HSE06 + Boltzmann transport with a constant relaxation time gives orthorhombic PdY [#63] (structure optimized with r2SCAN, axes chosen so that b > c > a) (remark: the same calculation in r2SCAN missed its lab check on Hall coefficients for a constant mean free path; the mean Hall coefficient's sign depends on the scattering that is assumed; so anisotropic that a polycrystal's value can lie far from the mean) an ordinary Hall coefficient R_0 at 295 K in a weak field parallel to a (negative for electron-like carriers) of -0.580 ×10⁻¹⁰ m³/C, an ordinary Hall coefficient R_0 at 295 K in a weak field parallel to b (negative for electron-like carriers) of 0.336 ×10⁻¹⁰ m³/C, a R_H (ordinary, B → 0, B ∥ c, T = 295 K, negative if electron-like) of -0.424 ×10⁻¹⁰ m³/C and an orientationally averaged weak-field ordinary Hall coefficient at 295 K of -0.223 ×10⁻¹⁰ m³/C.

PBEsol + Boltzmann transport with a constant relaxation time gives tetragonal Cu4KSe3 [#123] (relaxed using the r2SCAN functional) (remark: the same calculation in r2SCAN missed its lab check on Hall coefficients for a constant mean free path; so anisotropic that a polycrystal's value can lie far from the mean) an ordinary Hall coefficient R_0 at 295 K in a weak field parallel to a (negative for electron-like carriers) of 11.8 ×10⁻¹⁰ m³/C, a R_H (ordinary, B → 0, B ∥ c, T = 295 K, negative if electron-like) of 2.11 ×10⁻¹⁰ m³/C and an orientationally averaged weak-field ordinary Hall coefficient at 295 K of 8.58 ×10⁻¹⁰ m³/C.

r²SCAN + spin-orbit coupling + Boltzmann transport with a constant relaxation time predicts that hexagonal Ni2Ge [#194] (relaxed using the r2SCAN functional) (remark: the same calculation in r2SCAN missed its lab check on Hall coefficients for a constant mean free path; the lattice has imaginary phonons at 295 K in one or more functionals) has an ordinary Hall coefficient R_0 at 295 K in a weak field parallel to a (negative for electron-like carriers) of 0.512 ×10⁻¹⁰ m³/C, a R_H (ordinary, B → 0, B ∥ c, T = 295 K, negative if electron-like) of 1.79 ×10⁻¹⁰ m³/C and an orientationally averaged weak-field ordinary Hall coefficient at 295 K of 0.937 ×10⁻¹⁰ m³/C.

LAK + Boltzmann transport with a constant relaxation time predicts that orthorhombic Ni2Hf3Si3 [#63] (crystal structure from r²SCAN, cell edges a, b, c in order of increasing length) (remark: the same calculation in r2SCAN missed its lab check on Hall coefficients for a constant mean free path) has an ordinary Hall coefficient R_0 at 295 K in a weak field parallel to a (negative for electron-like carriers) of -1.54 ×10⁻¹⁰ m³/C, an ordinary Hall coefficient R_0 at 295 K in a weak field parallel to b (negative for electron-like carriers) of 2.48 ×10⁻¹⁰ m³/C, a R_H (ordinary, B → 0, B ∥ c, T = 295 K, negative if electron-like) of 7.00 ×10⁻¹⁰ m³/C and an orientationally averaged weak-field ordinary Hall coefficient at 295 K of 2.65 ×10⁻¹⁰ m³/C.

LAK + Boltzmann transport with a constant mean free path predicts that tetragonal Hg2Na3 [#136] (relaxed using the r2SCAN functional) (remark: the same calculation in r2SCAN missed its lab check; so anisotropic that a polycrystal's value can lie far from the mean) has an ordinary Hall coefficient R_0 at 295 K in a weak field parallel to a (negative for electron-like carriers) of 0.491 ×10⁻¹⁰ m³/C, a R_H (ordinary, B → 0, B ∥ c, T = 295 K, negative if electron-like) of -10.5 ×10⁻¹⁰ m³/C and an orientationally averaged weak-field ordinary Hall coefficient at 295 K of -3.18 ×10⁻¹⁰ m³/C.

HSE06 + Boltzmann transport with a constant mean free path gives hexagonal Y5Si3C [#193] (relaxed using the r2SCAN functional) (remark: the same calculation in r2SCAN missed its lab check; so anisotropic that a polycrystal's value can lie far from the mean) an ordinary Hall coefficient R_0 at 295 K in a weak field parallel to a (negative for electron-like carriers) of 10.7 ×10⁻¹⁰ m³/C, a R_H (ordinary, B → 0, B ∥ c, T = 295 K, negative if electron-like) of -24.9 ×10⁻¹⁰ m³/C and an orientationally averaged weak-field ordinary Hall coefficient at 295 K of -1.19 ×10⁻¹⁰ m³/C.

LAK + Boltzmann transport with a constant mean free path predicts that hexagonal NiWP2 [#194] (relaxed using the r2SCAN functional) (remark: the same calculation in r2SCAN missed its lab check) has an ordinary Hall coefficient R_0 at 295 K in a weak field parallel to a (negative for electron-like carriers) of 1.08 ×10⁻¹⁰ m³/C, a R_H (ordinary, B → 0, B ∥ c, T = 295 K, negative if electron-like) of -12.6 ×10⁻¹⁰ m³/C and an orientationally averaged weak-field ordinary Hall coefficient at 295 K of -3.48 ×10⁻¹⁰ m³/C.

HSE06 + Boltzmann transport with a constant mean free path gives tetragonal Cu2LiP2 [#139] (relaxed using the r2SCAN functional) (remark: the same calculation in r2SCAN missed its lab check) an ordinary Hall coefficient R_0 at 295 K in a weak field parallel to a (negative for electron-like carriers) of 2.67 ×10⁻¹⁰ m³/C, a R_H (ordinary, B → 0, B ∥ c, T = 295 K, negative if electron-like) of 1.59 ×10⁻¹⁰ m³/C and an orientationally averaged weak-field ordinary Hall coefficient at 295 K of 2.31 ×10⁻¹⁰ m³/C.

r²SCAN + Boltzmann transport with a constant relaxation time gives hexagonal GaPtZr [#190] (relaxed using the r2SCAN functional) (remark: this method missed its lab check on Hall coefficients for a constant mean free path; so anisotropic that a polycrystal's value can lie far from the mean) an ordinary Hall coefficient R_0 at 295 K in a weak field parallel to a (negative for electron-like carriers) of -7.70 ×10⁻¹⁰ m³/C, a R_H (ordinary, B → 0, B ∥ c, T = 295 K, negative if electron-like) of -2.29 ×10⁻¹⁰ m³/C and an orientationally averaged weak-field ordinary Hall coefficient at 295 K of -5.90 ×10⁻¹⁰ m³/C.

r²SCAN + spin-orbit coupling + Boltzmann transport with a constant relaxation time gives tetragonal AgPd5P [#123] (relaxed using the r2SCAN functional) (remark: the same calculation in r2SCAN missed its lab check on Hall coefficients for a constant mean free path) an ordinary Hall coefficient R_0 at 295 K in a weak field parallel to a (negative for electron-like carriers) of -1.73 ×10⁻¹⁰ m³/C, a R_H (ordinary, B → 0, B ∥ c, T = 295 K, negative if electron-like) of -1.71 ×10⁻¹⁰ m³/C and an orientationally averaged weak-field ordinary Hall coefficient at 295 K of -1.72 ×10⁻¹⁰ m³/C.

r²SCAN + spin-orbit coupling + Boltzmann transport with a constant relaxation time predicts that MnP-type IrSi [Pnma] (r2SCAN structure, axes b < a < c) (remark: the same calculation in r2SCAN missed its lab check on Hall coefficients for a constant mean free path; the lattice has imaginary phonons at 295 K in one or more functionals; so anisotropic that a polycrystal's value can lie far from the mean) has an ordinary Hall coefficient R_0 at 295 K in a weak field parallel to a (negative for electron-like carriers) of 5.28 ×10⁻¹⁰ m³/C, an ordinary Hall coefficient R_0 at 295 K in a weak field parallel to b (negative for electron-like carriers) of 6.35 ×10⁻¹⁰ m³/C, a R_H (ordinary, B → 0, B ∥ c, T = 295 K, negative if electron-like) of 3.31 ×10⁻¹⁰ m³/C and an orientationally averaged weak-field ordinary Hall coefficient at 295 K of 4.98 ×10⁻¹⁰ m³/C.

LAK + Boltzmann transport with a constant mean free path gives rhombohedral Be17Hf2 [#166] (relaxed using the r2SCAN functional) (remark: the same calculation in r2SCAN missed its lab check) an ordinary Hall coefficient R_0 at 295 K in a weak field parallel to a (negative for electron-like carriers) of 3.27 ×10⁻¹⁰ m³/C, a R_H (ordinary, B → 0, B ∥ c, T = 295 K, negative if electron-like) of 1.89 ×10⁻¹⁰ m³/C and an orientationally averaged weak-field ordinary Hall coefficient at 295 K of 2.81 ×10⁻¹⁰ m³/C.